DFT results

Task: estimate the LDA+SOC result for Ta3Ti2 in I4/mmm, tetragonal.
Answer: mean density of states in a window of roughly ±0.2 eV centred on E_F 1.873 states/eV per atom

Q: What does PBEsol give for B2NP in I-42d?
A: The average electron effective mass is 0.33 m₀.

Task: estimate the r2SCAN result for Fr2MnCl6 in Fm-3m.
Answer: volume 31.9 Å^3/atom

Q: What does PBEsol give for Ba2SrNa in Pmmm, orthorhombic?
A: The electron-phonon resistivity at 300 K is 48.2 micro-ohm cm.

Task: estimate the r2SCAN result for Al2Cu in I41/amd, tetragonal.
Answer: crystal density 4.401 g/cm3, mean NN distance 2.575 Å, a 2.782 Å, length of lattice vector c 22.91 Å and minimum distance from Cu to any other atom 2.575 Å
Experimentally, Al2Cu (I4/mcm) has a density of 4.35 g/cm³.

Task: estimate the PBEsol result for Cd3HgSn4S4 in Cm, monoclinic (remark: doubtful: the cell and its end members may not have kept one structure).
Answer: mixing energy relative to HgSnS and CdSnS in the P21/m structure -7.212 meV atom⁻¹

Q: What does AM05 give for Ba3SrCa4Sb4 in Amm2, orthorhombic (remark: doubtful: it includes the strain energy of another functional's geometry)?
A: The mixing energy relative to SrCaSb and BaCaSb in the I4/mmm structure is 4.034 meV atom⁻¹.

Q: What does r2SCAN give for Ba2Ag2SeTeF2 in P4mm, tetragonal (biaxial ε_∥ = +1.5%, (100) plane) (remark: without LO-TO splitting)?
A: The highest optical phonon frequency at Γ is 251 cm-1.

Q: What does r2SCAN+SOC give for Mn2AlSi2 in P-3m1, trigonal (remark: not the ground state)?
A: The net magnetic moment μ is 0.92 μB/atom.

Task: estimate the PBEsol result for HfTaNbC3 in P3m1 (+2.4% biaxial strain in the (11-20) plane, other dimensions held).
Answer: electron-phonon coupling strength λ 0.666 and 300 K electron mean free path 4.664 nm

Q: What does optB88-vdW give for antiperovskite Sr3PbO in Pm-3m?
A: The E_form is -1.65 eV atom⁻¹.

Q: What does GFN1-xTB (tight binding) give for Ge6SiC in P3m1 (+1.5% biaxial strain in the (0001) plane)?
A: The volume is 21.7 Å^3/atom.